First-principles data

SnHf3Sr4O12 [P-1, triclinic] by r²SCAN -> largest ωLO among the polar modes 717 cm^-1
In6PtGe2O9 [Fm-3m, cubic] by r²SCAN -> largest ωLO among the polar modes 758 cm^-1
IrLiK3O4 [C2/c, monoclinic] by r²SCAN and HSE06 -> largest ωLO among the polar modes 708 cm^-1
InAl11O17 [P63/mmc] by r²SCAN -> largest ωLO among the polar modes 1043 cm^-1
MoGd2O6 [I-42m, tetragonal] by r²SCAN and HSE06 -> largest ωLO among the polar modes 985 cm^-1
Ga3InN4 [P3m1, trigonal] by r²SCAN -> largest ωLO among the polar modes 735 cm^-1
V2Co2SrO8 [I4_1cd, tetragonal] by r²SCAN+U and HSE06 -> largest ωLO among the polar modes 919 cm^-1
InScAg2O4 [P-3m1, trigonal] by r²SCAN -> largest ωLO among the polar modes 671 cm^-1